DFT results

Crystal	System	Method	Remark	Result
glassy Ge0.07Se0.86S0.07	-	DFT-r2SCAN	a learned potential made the glass	εs 8.184
glassy O-Si (33.3 at.% Si, balance O)	chlorine in an interstitial position, averaged over sites	DFT-r2SCAN	the same calculation in HSE06 failed its lab check; a learned potential made the glass	(+1/0) donor level above the valence band 0.72 eV; (0/-1) acceptor level above the valence band 2.52 eV